First-principles data

Within r2SCAN on HSE06 geometries, Hg on Sn's site in rutile SnO2 (P42/mnm) (charge +1, spin 1/2, about C2h symmetry, nucleus: Sn with 6 O at 2.03 to 2.09 Å, 2.03 Å from the atom with the most spin, mean of 2 alike) (remark: the isotropic part lacks core polarization) is found to have an isotropic ¹¹⁹Sn hyperfine coupling constant A_iso of 172 MHz and a ¹¹⁹Sn dipolar hyperfine coupling T (A∥ = a_iso + 2T) of -2.22 MHz.